According to rev-vdW-DF2, solid Zn(C8H11N2)(Et) (C8H11N2 has SMILES CC(C)N=Cc1ccc[n-]1) (molecular crystal, space group P21/c, 4 formula units per primitive cell) has a mean Zn-N bond length of 2.053 Å, a mean Zn-C bond length of 1.966 Å, a shortest intermolecular C-C contact of 3.21 Å, a shortest intermolecular C-H contact of 2.68 Å, a shortest intermolecular N-C contact of 3.15 Å and a shortest intermolecular Zn-C contact of 2.69 Å. At the rev-vdW-DF2 level, solid Zn(C13H30N3S)2 (C13H30N3S has SMILES CC(C)(C)N=S(C)(=NC(C)(C)C)[N-]C(C)(C)C) (molecular crystal, space group C2/c, 2 formula units per primitive cell, an ordered model of a disordered crystal) shows a mean Zn-N bond length of 2.013 Å, a shortest intermolecular N-H contact of 2.45 Å, a shortest intermolecular C-H contact of 2.75 Å and a shortest intermolecular H-H contact of 2.24 Å.